Calculated properties

Formula	System	Functional	Remark	Result
α-cristobalite SiO2(101) with 4.9 single silanols per nm²	reaction O-SiMe3* + AlCl3 → O-AlCl2* + SiMe3Cl (inhibitor's displacement; following O-H* + SiMe3(NMe2) → O-SiMe3* + HNMe2; the grafted Si is bonded to one O of the surface), 1.63 nm² cell	ωB97M-V//r²SCAN+rVV10 with a CCSD(T) cluster correction	not checked against measurements; a higher saddle may lie on the way; other bonds change too	forward reaction barrier from the adsorbed state 1.41 eV; transition-state energy relative to the separated reactants -0.22 eV; energy barrier of the reverse surface reaction, from adsorbed products 1.18 eV; maximum uphill energy along the full pathway through desorption, from any state to any later one 1.43 eV
otherwise Cl-passivated Si(001)-2×1 surface	reaction Si2H6(g) → SiH3* + SiH3* (dissociative adsorption) at the two atoms of one dimer (bare Si and bare Si), surface supercell of 2.36 nm²	HSE06-D3(BJ)//r²SCAN+rVV10 with a ωB97M-V cluster correction	r2SCAN+rVV10 missed its lab check on barriers	forward reaction barrier from the adsorbed state 0.45 eV; transition-state energy relative to the separated reactants -0.31 eV; reverse barrier 2.48 eV; overall energy barrier (largest rise from any state to a later one) 0.45 eV